B4 Ba5 O14 Te1 (space group P4/mnc) by DFT-r2SCAN => m_h (∥ ab) 14 m0, hole mass parallel to the c-axis 2.3 m0
In2RhS4 (space group Imma) by DFT-r2SCAN => second-order elastic constant C11 122 GPa, second-order elastic constant C12 49.6 GPa, second-order elastic constant C13 60.1 GPa, second-order elastic constant C22 122 GPa, second-order elastic constant C23 64.4 GPa, second-order elastic constant C33 92.8 GPa
Cs1 Rb3 S2 (space group P-4m2) by r²SCAN+rVV10 => calculated E_g (direct) 2.24 eV
hexagonal RbMgF3 by DFT-r2SCAN => electron effective mass for density of states calculations 0.49 m0, effective density of states in the conduction band at room temperature 8.5e+18 cm^-3, splitting between the lowest and second-lowest conduction bands 0.69 eV, effective mass of holes 11 m0, hole density-of-states effective mass 10 m0, N_v at room temperature 8.5e+20 cm^-3